First-principles data

- BaAg2Pb (space group R-3m): DFT (PBE) density of states within about 0.2 eV of the Fermi level 0.321 states/eV per atom, mean Fermi velocity 6.685 10⁵ m/s
- orthorhombic Ta$_3$Si$_5$ (space group Pmmm, #47), constrained to the Ta$_3$As$_5$ lattice: LAK density of states within about 0.2 eV of the Fermi level 0.666 states/eV per atom
- L10 NiFe (space group P4/mmm), +5.4% shear strain between [110] and [001]: DFT-LDA density of states within about 0.2 eV of the Fermi level 0.610 states/eV per atom, mean Fermi velocity 4.777 10⁵ m/s, spin polarisation near the Fermi level -38.48 %, largest spin moment on one atom 2.638 μB, energy relative to the unstrained cell 14.79 meV/atom, shear stress 8.230 GPa; vs expt.: unstrained Fe0.5Ni0.5 (alloy, Fm-3m): ordered moment 2.54 μB (single crystal, for Fe, 300 K, disordered, neutron scattering)
- rock-salt TiN (space group Fm-3m), +2% biaxial strain in the (001) plane: DFT (PBE) density of states within about 0.2 eV of the Fermi level 0.447 states/eV per atom, mean Fermi velocity 6.735 10⁵ m/s, energy relative to the unstrained cell 13.85 meV/atom, mean in-plane stress, positive in tension 11.67 GPa
- face-centered tetragonal In: DFT (PBEsol) density of states within about 0.2 eV of the Fermi level 0.436 states/eV per atom, mean Fermi velocity 15.28 10⁵ m/s
- hcp Pt (space group P63/mmc): DFT (PBE) density of states within about 0.2 eV of the Fermi level 1.966 states/eV per atom, mean Fermi velocity 3.605 10⁵ m/s
- cubic TaNiSi (space group F$\bar{4}$3m, #216): WC density of states within about 0.2 eV of the Fermi level 0.724 states/eV per atom, mean Fermi velocity 3.844 10⁵ m/s
- Ca2HfSnTe6 (space group P-3m1), pressurized to 3 GPa: DFT (PBE) density of states within about 0.2 eV of the Fermi level 0.516 states/eV per atom
- tetragonal NbCo$_2$Pt (space group P4/mmm, #123), +2% [110] uniaxial strain: DFT-LDA density of states within about 0.2 eV of the Fermi level 0.706 states/eV per atom, mean Fermi velocity 2.713 10⁵ m/s, spin polarisation near the Fermi level -17.22 %, largest spin moment on one atom 0.339 μB
- InAlO3 (space group Pm-3m), at 6 GPa: DFT (PBE) density of states within about 0.2 eV of the Fermi level 0.237 states/eV per atom
- tetragonal CoNi$_3$Al$_4$ (space group P4/mmm, #123), at a pressure of 3 GPa: DFT (PBEsol) density of states within about 0.2 eV of the Fermi level 0.465 states/eV per atom
- L1₁-ordered PtCu, (0001)-plane biaxial strain: +1%: DFT (PBEsol) density of states within about 0.2 eV of the Fermi level 0.469 states/eV per atom, mean Fermi velocity 6.786 10⁵ m/s